Task: estimate the r2SCAN on r2SCAN+rVV10 geometries result for an O atom (in C2H5O; bonded to C, and to 2 Hf of the surface) of reacted Si(OEt)4 (split into C6H15O3Si (on Hf and O) and C2H5O (on Hf)) on pristine (001) facet of m-HfO2 (adsorbed at an areal density of 0.95/nm²) (remark: the surface is metastable, as it has a lower form; other products may be lower).
Answer: initial-state Bader charge of O (no core hole) -1.23 e, final-state Bader charge of O, including the core-hole charge -0.73 e and Bader electron gain ΔN of the adsorbate in response to core ionization (overestimates the transferred charge) 0.25